First-principles data

Formula & Symmetry & Theory & V/N [A^3/atom] \\
\hline
GaIn$_{2}$Rh$_{2}$La$_{3}$ & Amm2 & HSE06 & 25.0 \\